Computed values

## GaN:Ge (P63mc, [Ge] = 2.7×10²¹ cm⁻³, 6.25% of Ga sites), non-SOC calculation, ordered array of neutral impurities, host at its undoped r2SCAN lattice constants
r²SCAN results
remark: not checked against measurements
Fermi level above the conduction band edge (undoped host with as many electrons in jellium): 1.897 eV

## Si (Fd-3m) with As on 1.56% of the Si sites (7.7×10²⁰ cm⁻³), periodic array of neutral dopants, at the undoped r2SCAN lattice, no spin-orbit coupling
LAK on r2SCAN geometries results
remark: not checked against measurements
Fermi level above the conduction band edge (undoped host with as many electrons in jellium): 0.233 eV

## In-site-doped In2O3 (Ia-3) with [Ta]/([Ta] + [In]) = 3.12% (9.5×10²⁰ cm⁻³), periodic supercell, dopant charge state q = 0, site next to 6 O, undoped r2SCAN cell parameters, site point group 2, SOC not included
LAK on r2SCAN geometries results
remark: not checked against measurements; another form is close in energy, and other methods may prefer it
Fermi level above the conduction band edge (undoped host with as many electrons in rigid bands): 1.654 eV
density of states at the Fermi level (undoped host with as many electrons in rigid bands): 2.4e+21 per eV per cm³

## GaAs (F-43m) with Se replacing 3.7% of the As atoms (8.1×10²⁰ cm⁻³), non-SOC calculation, ordered array of neutral impurities, host at its undoped r2SCAN lattice constants
HSE06 on r2SCAN geometries results
remark: not checked against measurements
Fermi level above the conduction band edge (undoped host with as many electrons in rigid bands): 0.765 eV
density of states at the Fermi level (undoped host with as many electrons in rigid bands): 5.6e+21 per eV per cm³

## germanium (space group Fd-3m) substitutionally doped with antimony to 8.1×10²⁰ atoms/cm³ (1.85 atomic percent), periodic dopants in charge state q = 0, undoped lattice parameters from r2SCAN, w/o SOC, CB edge taken as Ec(L)
TASK on r2SCAN geometries results
remark: not checked against measurements; the sampled k-points may miss some valleys
Fermi level above the conduction band edge (undoped host with as many electrons in jellium): 0.451 eV

## 3C-SiC (space group F-43m) doped with 1.8×10²¹ cm⁻³ Bi occupying 3.7% of the Si sites, non-SOC calculation, ordered array of neutral impurities, host at its undoped r2SCAN lattice constants
HSE06 on r2SCAN geometries results
remark: not checked against measurements
Fermi level above the conduction band edge (undoped host with as many electrons in jellium): 0.745 eV

## heavily Sb-doped Si3Ge (P-4m2) with 2.08% substitution on the Si sublattice (7.5×10²⁰ cm⁻³), ordered alloy, periodic array of neutral dopants, site beside 2 Si and 2 Ge, at the undoped r2SCAN lattice, site symmetry mm2, no spin-orbit coupling
LAK on r2SCAN geometries results
remark: not checked against measurements; another form is close in energy, and other methods may prefer it; the sampled k-points may miss some valleys
Fermi level above the conduction band edge: 0.355 eV

## ZnO:Al (P63mc, [Al] = 2.6×10²¹ cm⁻³, 6.25% of Zn sites), non-SOC calculation, ordered array of neutral impurities, host at its undoped r2SCAN lattice constants
TASK on r2SCAN geometries results
remark: not checked against measurements
Fermi level above the conduction band edge (undoped host with as many electrons in rigid bands): 1.711 eV
density of states at the Fermi level (undoped host with as many electrons in rigid bands): 3.2e+21 per eV per cm³

## Si (Fd-3m) with As on 0.781% of the Si sites (3.9×10²⁰ cm⁻³), periodic array of neutral dopants, at the undoped r2SCAN lattice, no spin-orbit coupling
r²SCAN results
remark: not checked against measurements
Fermi level above the conduction band edge (undoped host with as many electrons in jellium): 0.163 eV

## 4H-SiC (P63mc) doped with 7.6×10²⁰ cm⁻³ Sb (1.56% of the Si sublattice), neutral dopants periodically arranged on hexagonal sites (4 C neighbors, symmetry 3m), undoped lattice constants from r2SCAN, SOC omitted
r²SCAN results
remark: not checked against measurements; another form is close in energy, and other methods may prefer it
Fermi level above the conduction band edge: 0.283 eV

## R3m InGaZnO4 with Hf substituted for 4% of the Ga atoms (4.9×10²⁰ cm⁻³), host crystal with unmixed Ga and Zn layers at its undoped r2SCAN lattice constants, regularly spaced neutral dopants, without spin-orbit effects
LAK on r2SCAN geometries results
remark: not checked against measurements
Fermi level above the conduction band edge (undoped host with as many electrons in jellium): 0.763 eV

## 3C-SiC (space group F-43m) doped with 1.8×10²¹ cm⁻³ Sb occupying 3.7% of the Si sites, non-SOC calculation, ordered array of neutral impurities, host at its undoped r2SCAN lattice constants
LAK on r2SCAN geometries results
remark: not checked against measurements
Fermi level above the conduction band edge (undoped host with as many electrons in jellium): 0.699 eV

## 3C-SiC (space group F-43m) doped with 1.8×10²¹ cm⁻³ P occupying 3.7% of the Si sites, non-SOC calculation, ordered array of neutral impurities, host at its undoped r2SCAN lattice constants
r²SCAN results
remark: not checked against measurements
Fermi level above the conduction band edge (undoped host with as many electrons in rigid bands): 0.711 eV
density of states at the Fermi level (undoped host with as many electrons in rigid bands): 4.3e+21 per eV per cm³

## ZnO (P63mc) with Al on 2.08% of the Zn sites (8.8×10²⁰ cm⁻³), periodic array of neutral dopants, at the undoped r2SCAN lattice, no spin-orbit coupling
HSE06 on r2SCAN geometries results
remark: not checked against measurements
Fermi level above the conduction band edge: 1.030 eV

## Te-substituted 3C-SiC (F-43m, 0.926% of the Si sublattice, dopant concentration 4.5×10²⁰ cm⁻³), non-SOC calculation, ordered array of neutral impurities, host at its undoped r2SCAN lattice constants
r²SCAN results
remark: not checked against measurements
Fermi level above the conduction band edge (undoped host with as many electrons in jellium): 0.468 eV

## In2O3 (Ia-3) with Si on 3.12% of the In sites (9.5×10²⁰ cm⁻³), periodic array of neutral dopants, site beside 6 O, at the undoped r2SCAN lattice, site symmetry -3, no spin-orbit coupling
HSE06 on r2SCAN geometries results
remark: not checked against measurements; another form is close in energy, and other methods may prefer it
Fermi level above the conduction band edge: 1.216 eV

## Sn-doped InGaZnO4 (R3m, 25% of In sites substituted, 3.1×10²¹ cm⁻³), host crystal with unmixed Ga and Zn layers at its undoped r2SCAN lattice constants, regularly spaced neutral dopants, without spin-orbit effects
LAK on r2SCAN geometries results
remark: not checked against measurements; the Fermi level is uncertain
Fermi level above the conduction band edge: 1.955 eV

## Bi-substituted 3C-SiC (F-43m, 1.56% of the C sublattice, dopant concentration 7.6×10²⁰ cm⁻³), non-SOC calculation, ordered array of neutral impurities, host at its undoped r2SCAN lattice constants
TASK on r2SCAN geometries results
remark: not checked against measurements
Fermi level above the conduction band edge (undoped host with as many electrons in jellium): 0.451 eV

## germanium (space group Fd-3m) substitutionally doped with bismuth to 3.4×10²⁰ atoms/cm³ (0.781 atomic percent), periodic dopants in charge state q = 0, undoped lattice parameters from r2SCAN, w/o SOC, CB edge taken as Ec(L)
LAK on r2SCAN geometries results
remark: not checked against measurements
Fermi level above the conduction band edge (undoped host with as many electrons in rigid bands): 0.271 eV
density of states at the Fermi level (undoped host with as many electrons in rigid bands): 2.1e+21 per eV per cm³

## heavily Sb-doped Si3Ge (P-4m2) with 2.08% substitution on the Ge sublattice (2.5×10²⁰ cm⁻³), long-range-ordered alloy, regularly spaced neutral dopants, constrained to the pristine r2SCAN cell, no SO coupling
r²SCAN results
remark: not checked against measurements; the sampled k-points may miss some valleys
Fermi level above the conduction band edge (undoped host with as many electrons in jellium): 0.252 eV

## Sb-substituted 3C-SiC (F-43m, 0.926% of the Si sublattice, dopant concentration 4.5×10²⁰ cm⁻³), non-SOC calculation, ordered array of neutral impurities, host at its undoped r2SCAN lattice constants
TASK on r2SCAN geometries results
remark: not checked against measurements
Fermi level above the conduction band edge (undoped host with as many electrons in rigid bands): 0.324 eV
density of states at the Fermi level (undoped host with as many electrons in rigid bands): 2.2e+21 per eV per cm³

## InP (F-43m) with Te on 1.56% of the P sites (3.1×10²⁰ cm⁻³), periodic array of neutral dopants, at the undoped r2SCAN+rVV10 lattice, no spin-orbit coupling
TASK on r2SCAN geometries results
remark: not checked against measurements; the sampled k-points may miss some valleys
Fermi level above the conduction band edge (undoped host with as many electrons in jellium): 0.643 eV

## monoclinic Ga2O3 (β phase, C2/m) with a substitutional Si density of 6.3×10²⁰/cm³ (1.67% of the Ga lattice sites), ordered neutral dopants, site CN = 4 (O neighbors), undoped-host lattice (r2SCAN), w/o SOC
r²SCAN results
remark: not checked against measurements
Fermi level above the conduction band edge (undoped host with as many electrons in rigid bands): 0.838 eV
density of states at the Fermi level (undoped host with as many electrons in rigid bands): 1.4e+21 per eV per cm³

## Si3Ge (P-4m2) with As on 3.12% of the Ge sites (3.8×10²⁰ cm⁻³), ordered alloy, periodic array of neutral dopants, at the undoped r2SCAN lattice, no spin-orbit coupling
TASK on r2SCAN geometries results
remark: not checked against measurements; the sampled k-points may miss some valleys
Fermi level above the conduction band edge (undoped host with as many electrons in jellium): 0.350 eV

## 2H-MoS2 (P63/mmc) with 12.5% of the Mo atoms replaced by Re (2.3×10²¹ cm⁻³), bulk layered material, ordered neutral dopants, lattice constants fixed at pristine r2SCAN+rVV10 values, SOC neglected
HSE06 on r2SCAN+rVV10 geometries results
remark: not checked against measurements; the sampled k-points may miss some valleys
Fermi level above the conduction band edge (undoped host with as many electrons in jellium): 0.184 eV

## Te-doped Si (Fd-3m, 3.12 at.% substitutional Te, 1.5×10²¹ cm⁻³), non-SOC calculation, ordered array of neutral impurities, host at its undoped r2SCAN lattice constants
LAK on r2SCAN geometries results
remark: not checked against measurements
Fermi level above the conduction band edge (undoped host with as many electrons in rigid bands): 0.507 eV
density of states at the Fermi level (undoped host with as many electrons in rigid bands): 1e+22 per eV per cm³

## 3C-SiC (space group F-43m) doped with 1.5×10²¹ cm⁻³ Sb occupying 3.12% of the C sites, non-SOC calculation, ordered array of neutral impurities, host at its undoped r2SCAN lattice constants
LAK on r2SCAN geometries results
remark: not checked against measurements
Fermi level above the conduction band edge (undoped host with as many electrons in jellium): 0.631 eV

## 4H-SiC (P63mc) with As on 1.56% of the Si sites (7.6×10²⁰ cm⁻³), periodic array of neutral dopants, site beside 4 C (quasi-cubic), at the undoped r2SCAN lattice, site symmetry 3m, no spin-orbit coupling
r²SCAN results
remark: not checked against measurements; another form is close in energy, and other methods may prefer it
Fermi level above the conduction band edge (undoped host with as many electrons in rigid bands): 0.290 eV
density of states at the Fermi level (undoped host with as many electrons in rigid bands): 5.7e+21 per eV per cm³

## Ge (Fd-3m) with Bi on 3.12% of the Ge sites (1.4×10²¹ cm⁻³), periodic array of neutral dopants, at the undoped r2SCAN lattice, no spin-orbit coupling, conduction band edge taken at L
LAK on r2SCAN geometries results
remark: not checked against measurements
Fermi level above the conduction band edge (undoped host with as many electrons in rigid bands): 0.487 eV
density of states at the Fermi level (undoped host with as many electrons in rigid bands): 7.5e+21 per eV per cm³

## InGaZnO4 (R3m) with Ge on 25% of the In sites (3.1×10²¹ cm⁻³), crystal with Ga and Zn in separate layers, periodic array of neutral dopants, at the undoped r2SCAN lattice, no spin-orbit coupling
HSE06 on r2SCAN geometries results
remark: not checked against measurements
Fermi level above the conduction band edge (undoped host with as many electrons in jellium): 2.116 eV

## germanium (space group Fd-3m) substitutionally doped with bismuth to 8.1×10²⁰ atoms/cm³ (1.85 atomic percent), periodic dopants in charge state q = 0, undoped lattice parameters from r2SCAN, w/o SOC, CB edge taken as Ec(L)
TASK on r2SCAN geometries results
remark: not checked against measurements; the sampled k-points may miss some valleys
Fermi level above the conduction band edge: 0.445 eV

## P-doped SiGe (F-43m, 6.25% of Ge sites substituted, 1.5×10²¹ cm⁻³), long-range-ordered alloy, regularly spaced neutral dopants, constrained to the pristine r2SCAN cell, no SO coupling
LAK on r2SCAN geometries results
remark: not checked against measurements; the sampled k-points may miss some valleys
Fermi level above the conduction band edge: 0.331 eV